Calculated properties

Task: estimate the DFT (r2SCAN) result for potassium diffusing by the vacancy mechanism in orthorhombic Ni2Si (Pnma, No. 62) (substitutional on the Ni site, paired with a Ni vacancy, b < a < c setting, chemical potentials limited by the elemental phases or spontaneous vacancy formation, competing compounds neglected) (remark: this method missed its lab check; an upper bound; diffusion in real samples may be far faster).
Answer: activation energy of diffusion with equilibrium vacancies, Ni-rich 2.17 eV and activation energy of diffusion with equilibrium vacancies, Si-rich 1.38 eV

Task: estimate the PBEsol on r²SCAN geometries result for Au migration by the vacancy mechanism in RhSi (Pnma) (on Rh's site, paired with a vacancy of Rh, axes b < a < c, rich limits set by the pure elements or spontaneous vacancies, ignoring other compounds) (remark: the same calculation in r2SCAN missed its lab check; an upper bound; diffusion in real samples may be far faster).
Answer: activation energy of diffusion with equilibrium vacancies, Rh-rich 5.61 eV and activation energy of diffusion with equilibrium vacancies, Si-rich 3.84 eV

Task: estimate the DFT (r2SCAN) result for iridium diffusing by the vacancy mechanism in hexagonal TaN (P-62m, No. 189) (Ta-site species + V_Ta pair, chemical-potential range cut off by elemental precipitation or spontaneous vacancies, stability against other compounds not imposed) (remark: this method missed its lab check; may not be converged with the cell's size; diffusion in real samples may be far faster).
Answer: activation energy of diffusion with equilibrium vacancies, Ta-rich 6.22 eV and activation energy of diffusion with equilibrium vacancies, N-rich 3.52 eV

Task: estimate the optB86b-vdW on r²SCAN geometries result for germanium diffusing by the vacancy mechanism in trigonal W2C (P-31m, No. 162) (W-site species + V_W pair, chemical-potential range cut off by elemental precipitation or spontaneous vacancies, stability against other compounds not imposed) (remark: the same calculation in r2SCAN missed its lab check; diffusion in real samples may be far faster).
Answer: activation energy of diffusion with equilibrium vacancies, W-rich 3.51 eV and activation energy of diffusion with equilibrium vacancies, C-rich 3.43 eV

Q: What does RPBE on r²SCAN geometries give for lithium diffusing by the vacancy mechanism in tetragonal Al3Ru2 (I4/mmm, No. 139) (Al-site species + V_Al pair, chemical-potential range cut off by elemental precipitation or spontaneous vacancies, stability against other compounds not imposed) (remark: the same calculation in r2SCAN missed its lab check; an upper bound; diffusion in real samples may be far faster)?
A: The activation energy of diffusion with equilibrium vacancies, Ru-rich is 2.63 eV and the activation energy of diffusion with equilibrium vacancies, Al-rich is 3.75 eV.

Task: estimate the RPBE on r²SCAN geometries result for antimony diffusing by the vacancy mechanism in tetragonal Ti2CN (I41/amd, No. 141) (ordered compound, not a random alloy, X_Ti–V_Ti pair (X = migrating atom)) (remark: the same calculation in r2SCAN missed its lab check; diffusion in real samples may be far faster).
Answer: Q with thermal equilibrium vacancies (relative to bulk Ti) 8.91 eV

Task: estimate the PBEsol on r²SCAN geometries result for nickel vacancy diffusion in cubic Ni3Si (Pm-3m, No. 221) (self-diffusion, X-rich limits taken at the pure elements or where vacancies form spontaneously, without other compounds of the system) (remark: the same calculation in r2SCAN missed its lab check; an upper bound; diffusion in real samples may be far faster).
Answer: activation energy of diffusion with equilibrium vacancies, Ni-rich 2.84 eV and activation energy of diffusion with equilibrium vacancies, Si-rich 2.14 eV

Q: What does RPBE on r²SCAN geometries give for iron diffusing by the vacancy mechanism in hexagonal HfB2 (P6/mmm, No. 191) (Hf-site species + V_Hf pair, chemical-potential range cut off by elemental precipitation or spontaneous vacancies, stability against other compounds not imposed) (remark: the same calculation in r2SCAN missed its lab check; may not be converged with the cell's size; an upper bound; diffusion in real samples may be far faster)?
A: The activation energy of diffusion with equilibrium vacancies, Hf-rich is 9.16 eV and the activation energy of diffusion with equilibrium vacancies, B-rich is 6.23 eV.

Task: estimate the PBEsol on r²SCAN geometries result for V migration by the vacancy mechanism in Nb4N3 (I4/mmm) (on Nb's site, paired with a vacancy of Nb, rich limits set by the pure elements or spontaneous vacancies, ignoring other compounds) (remark: the same calculation in r2SCAN missed its lab check; diffusion in real samples may be far faster).
Answer: activation energy of diffusion with equilibrium vacancies, Nb-rich 5.38 eV and activation energy of diffusion with equilibrium vacancies, N-rich 3.35 eV

Task: estimate the RPBE on r²SCAN geometries result for Be migration by the vacancy mechanism in Ni2Al3 (P-3m1) (on Ni's site, paired with a vacancy of Ni, rich limits set by the pure elements or spontaneous vacancies, ignoring other compounds) (remark: the same calculation in r2SCAN missed its lab check; the whole cell distorts, so it may depend on the cell's size; an upper bound; diffusion in real samples may be far faster).
Answer: activation energy of diffusion with equilibrium vacancies, Ni-rich 4.22 eV and activation energy of diffusion with equilibrium vacancies, Al-rich 2.73 eV

Q: What does PBEsol on r²SCAN geometries give for Pd migration by the vacancy mechanism in VN (P-6m2) (on N's site, paired with a vacancy of N, rich limits set by the pure elements or spontaneous vacancies, ignoring other compounds) (remark: the same calculation in r2SCAN missed its lab check; an upper bound; diffusion in real samples may be far faster)?
A: The activation energy of diffusion with equilibrium vacancies, V-rich is 3.39 eV and the activation energy of diffusion with equilibrium vacancies, N-rich is 6.15 eV.

Task: estimate the RPBE on r²SCAN geometries result for tin diffusing by the vacancy mechanism in hexagonal NbN (P-6m2, No. 187) (N-site species + V_N pair, chemical-potential range cut off by elemental precipitation or spontaneous vacancies, stability against other compounds not imposed) (remark: the same calculation in r2SCAN missed its lab check; an upper bound; diffusion in real samples may be far faster).
Answer: activation energy of diffusion with equilibrium vacancies, Nb-rich 4.90 eV and activation energy of diffusion with equilibrium vacancies, N-rich 6.81 eV